The tantalum-hydrogen pair (Ta_Zr–H_i) in monoclinic zirconium dioxide (space group P21/c) (charge -1, spin 1/2, about C1 symmetry, nucleus: Zr with 7 O at 2.07 to 2.26 Å, 3.53 Å from the atom with the most spin) was studied in hybrid DFT (HSE06) (remark: not checked against measurements), where its quadrupole interaction constant eQV_zz/h for zirconium-91 equals -18.8 MHz and its EFG asymmetry parameter η equals 0.26.

The aluminum-scandium pair (Al_Zr–Sc_Hf) in ordered Hf0.5Zr0.5O2 (space group Pc) (polar orthorhombic phase, Hf and Zr in alternate (001) planes, charge -1, spin 1/2, about C1 symmetry, nucleus: Zr with 7 O at 2.03 to 2.31 Å, 4.72 Å from the atom with the most spin) was studied in DD-PBE0 on HSE06 geometries (remark: this charge is never the stable one), where its quadrupole interaction constant eQV_zz/h for zirconium-91 equals 23.8 MHz and its Voronoi spin population of the atom equals 0.001 electrons.

Zr on C's site in C (space group Fd-3m) (charge -1, spin 1/2, about D2d symmetry, nucleus: Zr with 12 C at 1.93 to 2.60 Å, part of the defect and with the most spin) was studied in hybrid DFT (HSE06) (remark: not checked against measurements), where its quadrupole interaction constant eQV_zz/h for zirconium-91 equals -21.3 MHz and its EFG asymmetry parameter η equals 0.00.

P on Si's site next to Y on Zr's site in ZrSiO4 (space group I41/amd) (charge +1, spin 1/2, about Cs symmetry, nucleus: Zr with 8 O at 2.06 to 2.28 Å, 2.28 Å from the atom with the most spin) was studied in PBEsol on HSE06 geometries, where its quadrupole interaction constant eQV_zz/h for zirconium-91 equals -18.7 MHz and its Voronoi spin population of the atom equals -0.006 electrons.

Y on La's site next to Zr on La's site in hexagonal La2O3 (space group P-3m1) (charge 0, spin 1/2, about Cs symmetry, nucleus: Zr with 5 O at 2.06 to 2.13 Å, part of the defect and with the most spin) was studied in hybrid DFT (HSE06) (remark: this charge is never the stable one; the sign means little, as η is near 1), where its quadrupole interaction constant eQV_zz/h for zirconium-91 equals -49.3 MHz and its EFG asymmetry parameter η equals 0.96.

Within PBEsol on HSE06 geometries, the zinc-zirconium pair (Zn_Al–Zr_Al) in sapphire (aluminum oxide) (charge -1, spin 1/2, about C1 symmetry, nucleus: Zr with 6 O at 1.96 to 2.23 Å, part of the defect and with the most spin) (remark: not checked against measurements) is found to have a quadrupole interaction constant eQV_zz/h for zirconium-91 of -39.5 MHz.

Within DD-PBE0 on HSE06 geometries, Zr on Hf's site next to a vacancy of O in HfO2 (space group Pca21) (charge +1, spin 1/2, on the O site with 3 Hf at a mean 2.10 Å, about C1 symmetry, nucleus: Zr with 6 O at 2.11 to 2.21 Å, part of the defect and with the most spin) (remark: the electron may be partly the host's own) is found to have a quadrupole interaction constant eQV_zz/h for zirconium-91 of -57.1 MHz and a Voronoi spin population of the atom of 0.279 electrons.